DFT results

Rb₂LiIrH₆ [P3̄m1], (112̄0)-oriented surface, 5.9 Å film; hybrid DFT (HSE06); calculated E_g (direct) 3.387 eV
AgNCO [P2₁/m], nanosheet, 1 layer; GAM; calculated E_g (direct) 3.511 eV